Computed values

neutral Mg atom interacting with a neutral Re atom in vacuum, lowest electronic state found, classical scattering by the repulsive part of the potential, by centre-of-mass energy by scalar-relativistic r²SCAN (remark: not checked against measurements) → diffusion cross section at 100 eV 3.82 Å², diffusion cross section at 300 eV 2.28 Å², diffusion cross section at 1000 eV 1.16 Å², diffusion cross section at 3000 eV 0.586 Å²
Mo(N(CH3)2)4 adsorbed on Mo(110) precovered with 3.4 N(CH3)2 per nm², 1.75 nm² cell by RPBE//rev-vdW-DF2 (remark: the same calculation in rev-vdW-DF2 missed its lab check on clean surfaces) → chemisorption or physisorption energy (negative if bound) 4.08 eV
amorphous Al2O3, one He atom by PBE0-D3(BJ) on r²SCAN+rVV10 geometries (remark: not checked against measurements; a learned potential made the glass) → E(host + gas) − E(host) − E(free gas) at the most stable site (median of 5 cells) 0.12 eV
the reaction CHCHCHCCHCH* → CHCHCCH* + C2H2* on Ru(10-11) by rev-vdW-DF2 (remark: not checked against measurements) → ΔE<sub>rxn</sub> (species adsorbed separately) -0.24 eV
gas-phase reaction GaH2(NEtMe) → GaH(NEtMe) + H by PBE0-D3(BJ) (remark: not checked against measurements) → bond dissociation enthalpy at 298 K 328.0 kJ mol⁻¹, entropy of reaction at 298 K and 1 bar 111 J/(mol K)
the Σ15 (5-12)[11-2] symmetric tilt grain boundary in rock-salt TiN by LAK + Landauer transport (remark: the same calculation in r2SCAN missed its lab check on pure metals' clean boundaries) → ASR (area-specific resistance) 2.45 fΩ m², electron reflection coefficient R (mean) 75.0 %, Landauer conductance per unit cross-sectional area 0.3061 ×10¹⁵ S/m²
fcc Ag, H interstitial defect (H<sub>i</sub>), in the lowest form on its migration path by RPBE (remark: a rival form or path lies close; the same calculation in PBEsol missed its lab check) → Ω<sub>rel</sub> 3.4 Å^3
amorphous Zr2Al2O7, reaction Al-O + NH3 → Al-NH2 + H-O of one molecule with one Al-O bond, at one 1.83 Å bond picked for a low transition state, with the attacked Al bonded to 5 O, and the leaving O to 2 Al and 1 Zr at angles of 111° and 127° to the bond by PBE0-D3(BJ) on r²SCAN+rVV10 geometries (remark: not checked against measurements; a learned potential made the glass; the search is unsure in glasses with a metal) → pre-reactive complex energy relative to the separated reactants (free molecule and empty glass) -0.43 eV